Computed values

CrMnAsO6 (space group P312, No. 149) was studied in r2SCAN meta-GGA, where its volume equals 9.4 Å³ per atom. AuFeF4 (space group Pmna, No. 53) was studied in r2SCAN+U, where its computed least direct gap equals 1.36 eV. Experimentally, CaB2H8 (phase not stated) has a density of 1.069 g/cm³. Within HSE06 hybrid DFT, CaB2H8 (space group P3_121, No. 152) is found to have a computed least direct gap of 7.83 eV, a density of 0.87 g/cm³ and an energy above competing phases of 13 meV/atom. Within G0W0 from r2SCAN, NbCa7Si2N9 (space group P2_1/m, No. 11) is found to have a computed excess of the least direct gap over the band gap by G0W0, before the exciton of 0.00 eV. AlZnSbTe (space group Pmn2_1, No. 31) was studied in r2SCAN+rVV10, where its net magnetic moment equals 0.00 μB per atom. InMn2CuTe4 (space group I-42m, No. 121) was studied in HSE06 hybrid DFT, where its computed least direct gap equals 1.84 eV. Within r2SCAN+U, V2LiO5 (space group C2/m, No. 12) is found to have a net magnetic moment of 0.00 μB per atom. Within r2SCAN+rVV10, AlBaO2I (space group C222_1, No. 20) is found to have a density of 4.94 g/cm³, an energy above competing phases of 115 meV/atom and a cohesive energy of 5.49 eV/atom. CuBaSeF (space group P4/nmm, No. 129) was studied in HSE06 hybrid DFT, where its volume equals 20.7 Å³ per atom. spinel Sc2MgS4 was studied in r2SCAN+rVV10, where its net magnetic moment equals 0.00 μB per atom. Experimentally, Si2ON2 (Cmc21) has a density of 2.84 g/cm³ (sinoite, calculated density). Within r2SCAN meta-GGA, Si2ON2 (space group Cmc2_1, No. 36) is found to have a density of 2.79 g/cm³ and a cohesive energy of 6.15 eV/atom. Ti2SrO5 (space group Pmmn, No. 59) was studied in DD-r2SCANH with spin-orbit coupling, where its computed band gap equals 6.05 eV. Within DFT (PBE), Y2CuIn (space group Fm-3m) is found to have a formation energy of -0.35 eV per atom. LuOCl (space group R-3m, No. 166) (orbitals: Cl Lu O) was studied in r2SCAN+D4, where its computed excess of a free layer's least direct gap over its band gap equals 0.45 eV, its depth of a free layer's highest filled level below the vacuum's equals 8.22 eV, its step in the vacuum level across a free layer equals 0.00 eV, its computed excess of a free layer's band gap over the crystal's equals 0.11 eV and its net moment of a free layer equals 0 μB per nm². Cu2TlBr3 (space group Cc, No. 9) was studied in r2SCAN+rVV10, where its volume equals 26.1 Å³ per atom. Within r2SCAN meta-GGA, Sb6O13 (space group C2, No. 5) is found to have a bulk modulus of 115 GPa.